Simulation summary

We ran CCSD(T)//ωB97X-D3(BJ) on the gas-phase dissociative electron attachment e⁻ + TiCpBr → TiCp⁻ + Br (remark: not checked against measurements; a ground state's spin is unsure) and found that its thermochemical threshold E_th(0 K) is 4.30 eV.
When interstitial H diffusion in fluorite-type CoSi2 (Fm-3m) (path: the lowest for long-range travel) is calculated with DFT-PBEsol (remark: not checked against measurements), the migration barrier is 0.30 eV, the ΔV_m (> 0 if the migration barrier rises under compression) is 1.2 Å3, the lowest slope of migration energy vs. tensile biaxial strain in the (001) plane among hop orientations is -82 meV/%, the biaxial strain sensitivity of the activation energy for migration, (001) plane, tension positive, signed maximum over orientations is 130 meV/%, the min. dE_m/dε over orientations (uniaxial stress ∥ [100], tensile ε > 0) is -91 meV/% and the highest change in migration barrier per unit tensile strain over all orientations, uniaxial stress along [100] is 40 meV/%.
We ran scalar-relativistic r2SCAN on a pair of neutral Al and Co atoms in vacuum (lowest electronic state found, spin-unrestricted) and found that its N_α − N_β at R = 2 Å is 2.
When the Ga–O bond-breaking reaction between HF2⁻ and Ga(OH)2(H2O)-OSi(OH)3 (gallium silicate in the cluster approximation) under aqueous conditions (3 further explicit waters, etchant at 1 mol/L, a path on which the metal first binds the new group) is calculated with r2SCAN-D4/SMD//B3LYP-D4 (remark: this method missed its lab check; the change with temperature is unreliable; the metal has fewer neighbors than in many solids, so may react far more easily than its film; the metal may hold too few waters; ωB97M-V's barriers on metals are below measured ones; forms with a further bridge, which can be much lower, were left out), the lg(k/s⁻¹) per bond from Eyring theory at 80 °C and c(etchant) = 1 mol/L is 7.7.
When the reaction [C2H3O2]* + TiCl4 → Cl* + [C2H3O2]TiCl3 at a full inhibitor layer of acetic acid (bound by AcOH + OH* → C2H3O2* + H2O; 3.4 per nm²), less one molecule per cell, on amorphous SiO2 with 4.1 OH per 100 Å² of surface (1.45 nm² cell) is calculated with ωB97M-V//r2SCAN+rVV10 (remark: not checked against measurements; an unconfirmed saddle; one patch of a glass that a learned potential made; the slab has a lower form), the E_TS relative to the separated reactants is 0.52 eV and the E_a from the adsorbed state is 1.39 eV.
We ran HSE06 on r2SCAN geometries on an O atom (bonded to 3 In at 2.04 to 2.10 Å) in amorphous indium-zinc oxide (5:1 In:Zn) (defect-free, quenched sample 1) (remark: such values missed their lab check; a learned potential made the glass) and found that its oxygen-17 quadrupolar coupling C_Q is 5.31 MHz.
When the reaction CCCHCHCC* → CCHCHCC* + C* on Al/Ni-terminated NiAl(110) is calculated with RPBE//rev-vdW-DF2, the forward activation barrier from the adsorbed reactant is 1.89 eV.
We ran HSE06 on r2SCAN geometries on a Zn atom (neighbours O at 1.94, 1.94 and 2.09 Å; H at 1.62 Å; nearest metal Zn at 2.85 Å; 1.62 Å from the defect) at interstitial H (charge -1; as H on metal; nearest metals Zn at 1.6 Å, Zn at 1.7 Å, In at 3.2 Å, In at 3.4 Å and Zn at 3.4 Å) in underdense amorphous InGaZnO4 of density 5.53 g/cm³ (remark: such values missed their lab check; a learned potential made the glass; usually not the lowest form at this charge) and found that its C_Q(⁶⁷Zn) is 38.8 MHz and its electric-field-gradient (EFG) asymmetry η is 0.32.
When the gas-phase dissociative ionization e⁻ + Zr(NH2)2(NMe2) → Zr(NH2)(NMe2)⁺ + NH2 + 2 e⁻ is calculated with r2SCAN-D4//ωB97X-D3(BJ) (remark: not checked against measurements), the thermochemical threshold E_th(0 K) is 9.98 eV.
When S at the Cu(111)/Ti(0001) coincidence interface (most stable site, one solute atom per 0.66 nm², matched at 4:3 surface cells, rotated by 30°, Ti strained by -0.6% and -0.6%) is calculated with DFT-r2SCAN (remark: an idealized interface, with no sites tried inside the Ti), the closest S-Cu separation at the solute atom is 2.18 Å, the closest S-Ti separation at the solute atom is 2.31 Å, the on-site moment of the S solute by Hirshfeld population analysis is 0.00 μB and the Voronoi polyhedral volume of the S solute atom is 13.2 Å3.
When the aqueous equilibrium C6H13NO4 ⇌ C6H12NO4⁻ + H⁺ (ligand, in any protonation state: bicinate) is calculated with PBE0-D3(BJ)/SMD//B3LYP-D4 with 12 explicit outer waters (remark: the method's mean absolute error on like measurements is 1.6 log units), the pK_a at 25 °C is 7.2.
When the gas-phase reaction Zn(NHMe)2 → ZnH(NHMe) + HN=CH2 is calculated with CCSD(T)//PBE0-D3(BJ) (remark: not checked against measurements), the ΔrH(298 K) is 111.9 kJ/mol.
We ran RPBE//rev-vdW-DF2 on H2 adsorbed on Mo(110) precovered with 5.3 Cl per nm² (1.12 nm² cell) (remark: the same calculation in rev-vdW-DF2 missed its lab check on clean surfaces) and found that its adsorption energy E_ads (negative = bound) is 0.13 eV.
When the gas-phase reaction Al(CH3)2Cl + HI → Al(CH3)2I + HCl is calculated with ωB97X-D3(BJ), the length of the newly formed Al–I bond in the first product is 2.47 Å, the Mayer bond order (MBO) of the newly formed Al–I bond in the first product is 1.13, the q_Hirshfeld(Al) in product 1 is 0.53 e, the length of the newly formed H–Cl bond in the second product is 1.28 Å and the second-product Mayer bond order for the newly created H–Cl bond is 0.99.
When the reaction SiH2Cl2(g) + H* → SiH2Cl* + HCl(g) (exchange with a surface group; the two bonds swap partners) at a surface C atom on 4H-SiC(000-1) surface covered with H atoms (0.98 nm² cell) is calculated with HSE06-D3(BJ)//r2SCAN+rVV10 (remark: its k-points omit Γ, so the gap may be too wide), the theoretical thin-slab E_g including surface states prior to reaction is 3.81 eV, the ε_HOMO of the starting slab relative to the vacuum level is -4.56 eV, the slab LUMO energy relative to vacuum before the reaction step is -0.75 eV, the theoretical gap between the highest occupied and lowest unoccupied levels of the thin slab at the transition state (surface states included) is 3.79 eV, the theoretical gap between the highest occupied and lowest unoccupied levels of the reacted thin slab (surface states included, any gaseous product removed) is 3.81 eV and the energy of the slab's highest occupied state with respect to vacuum after reaction and desorption of any gaseous byproduct is -5.24 eV.
We ran r2SCAN+rVV10 on tungsten cluster (n = 5) on a monolayer MoS2 support (lowest heaped or upright form) and found that its shortest intracluster W–W distance is 2.32 Å, its shortest distance to a surface S atom is 2.26 Å, its overall charge state of the cluster from Bader charge analysis is 2.15 e, its m_s of the cluster (Hirshfeld, net) is 0.0 μB and its adhesion energy of the cluster to the support, without cluster relaxation energy (positive = attractive) is 6.88 eV.